Mg2Pd5As2 [P4/mmm] by r2SCAN meta-GGA => formation energy from the elements -0.50 eV atom⁻¹
CaRh6Ge3Si [P-6m2] by r2SCAN meta-GGA => formation energy from the elements -0.80 eV atom⁻¹
YCuSnTe3 [Pnma] by r2SCAN+rVV10 => formation energy from the elements -0.77 eV atom⁻¹
Fe2OCl2 [Fddd] by r2SCAN+U => formation energy from the elements -1.29 eV atom⁻¹
Ni4BP [P4/mmm] by r2SCAN meta-GGA => formation energy from the elements -0.37 eV atom⁻¹
Cu2Co3PdSe8 [R3m] by r2SCAN meta-GGA => formation energy from the elements -0.29 eV atom⁻¹
Na4FeI6F [F-43m] by r2SCAN+U+rVV10 => formation energy from the elements -1.17 eV atom⁻¹
BaIn4Ga [Cmcm] by r2SCAN meta-GGA => formation energy from the elements -0.33 eV atom⁻¹
CaLa2Ga2 [P4/mbm] by r2SCAN meta-GGA => formation energy from the elements -0.55 eV atom⁻¹
TlPuBr5 [C2/c] by r2SCAN+rVV10 => formation energy from the elements -1.37 eV atom⁻¹
Sr2Pd4ZnIn3 [P-4m2] by r2SCAN meta-GGA => formation energy from the elements -0.64 eV atom⁻¹
Hf4As3P [P-3m1] by r2SCAN meta-GGA => formation energy from the elements -1.25 eV atom⁻¹
ZrTaGa [Fmmm] by r2SCAN meta-GGA => formation energy from the elements -0.43 eV atom⁻¹
C19H14F3N3 [P-1] by r2SCAN+rVV10 => formation energy from the elements -0.20 eV atom⁻¹
AcMgGeCl [R-3m] by r2SCAN+rVV10 => formation energy from the elements -1.42 eV atom⁻¹
Cs2NpBr6 [Fm-3m] by r2SCAN+U => formation energy from the elements -1.92 eV atom⁻¹ [measured: formation enthalpy = -1682.3 kJ/mol (298.15 K)]
Ti3Co4Ga [R-3m] by r2SCAN meta-GGA => formation energy from the elements -0.46 eV atom⁻¹
PdPtZn6 [P4/mmm] by r2SCAN meta-GGA => formation energy from the elements -0.38 eV atom⁻¹
BaMgGa [P4/nmm] by r2SCAN meta-GGA => formation energy from the elements -0.37 eV atom⁻¹
ordered YPt2Ge1.5Si0.5 [P-4m2] by r2SCAN meta-GGA => formation energy from the elements -0.98 eV atom⁻¹
C26H32N2NiO2S4 [P-1] by r2SCAN+rVV10 => formation energy from the elements -0.11 eV atom⁻¹
La2RhTe [R-3m] by r2SCAN+rVV10 => formation energy from the elements -1.25 eV atom⁻¹
BaAg3Au2 [P6/mmm] by r2SCAN meta-GGA => formation energy from the elements -0.35 eV atom⁻¹
YAg(SeO4)2 [R-3] by r2SCAN meta-GGA => formation energy from the elements -1.33 eV atom⁻¹